DFT results

formula, symmetry, system, functional, remark, result, measured
Cu2CrS4, P-42m, +1% biaxial strain in the (001) plane, SCAN0, -, computed minimum direct band gap 2.213 eV, -
SiC, P42/mnm, -1% uniaxial strain along [100], DFT-HSE06, -, computed Eg 3.0 eV, "unstrained SiC (hexagonal, P63mc): band gap = 2.86 eV (single crystal, 300 K, indirect, optical absorption)"
CaTlSeI, R3m, -, DFT (LDA), -, static dielectric constant ε0 11, -
fluorite-type PtSn2, -, -1% equibiaxial strain in (111), OFR2, -, computed Eg 0.0 eV, -
Pd2AuAl3, P4/mmm, -, DFT-r2SCAN, -, (ρλ)_c 10.62 10⁻¹⁶ Ω m², -
Ti3VSi2, Cmmm, -, SevenNet-l3i5 (machine-learned potential), doubtful: it relaxed to a cell whose proportions differ from the given one's by over 8%, cell volume per atom 15 A^3/atom, -
CdO, R3m, +2% strain applied along the [0001] axis, DFT-r2SCAN, doubtful: the gap is so narrow that the bands may be crossed or inverted, computed Eg 0.1 eV, "CdO (Fm-3m): optical gap = 2.29 eV (polycrystal, direct, Burstein-shifted, electron concentration 0.9 to 1.6e20 cm-3, photocurrent quantum yield spectra)"
Mn8SeTe7, P3m1, fixed Zn8SeTe7 cell, DFT-PBEsol, -, density of states within about 0.4 eV of the Fermi energy 0.884 states/eV per atom; degree of spin polarisation around EF -61.15 %; largest local spin magnetic moment μ_spin 4.268 Bohr magnetons, -
Zn2CdHgS3Se, Pm, -, DFT-r2SCAN, -, cell volume per atom 23 A^3/atom, -
MgPb3S2Se2, R-3m, -, PET-OMAD-S (machine-learned potential), -, incompressibility 55 GPa, -
ZrSnS2Se2, Cm, -, rVV10, -, E_form -0.9 eV atom⁻¹, -
YCuSeTe, R-3m, -, DFT-PBEsol, without LO-TO splitting, top zone-centre optical mode 203 1/cm, -
Sc2MoC2, C2/c, -, DFT-PBEsol, without LO-TO splitting, top zone-centre optical mode 714 1/cm, -
Ca2Zn3CdSe2Te4, C2, -, DFT-r2SCAN, without LO-TO splitting, top zone-centre optical mode 235 1/cm, -
LiAuAs2, C2/m, -, DFT-r2SCAN, -, electron band mass 0.24 m0, -
ReMoB2, Amm2, -, DFT (LDA), -, E_form -0.4 eV atom⁻¹, -
Nb2VFe3Ir3Ni3, P-1, -, DFT-PBEsol, doubtful, computed Eg 0.0 eV, -
Lu2ScZrP4, P2/m, -, DFT-r2SCAN, -, density of states within about 0.2 eV of the Fermi energy 0.202 states/eV per atom, -
AgGaSn2, P4/mmm, -, r2SCAN+rVV10+SOC, -, density of states within about 0.2 eV of the Fermi energy 0.355 states/eV per atom, -
NaCl-type HfC, -, -, DFT-PBEsol, -, ν (Hill average) 0.197; polycrystalline longitudinal sound velocity 6.299 km/s; S-wave velocity of the polycrystalline material 3.868 km/s; ΘD (elastic) 552.0 K, "Poisson's ratio = 0.18 (298 K), Debye temperature = 461 K (NaCl type, 298 K, diffraction, X-ray Debye-Waller factors)"
Sc6WO12, R-3, fixed Ti6WO12 cell, HISS, -, computed Eg 5.6 eV, -
Si7C5, P31m, -, TPSS, -, E_form -0.1 eV atom⁻¹, -
MgZn4O5, I4/m, -, DFT (LDA), -, electron band mass 0.22 m0, -
La3YO, Pm-3m, pressurized to 0.5 GPa, DFT-r2SCAN, without LO-TO splitting, top zone-centre optical mode 269 1/cm, -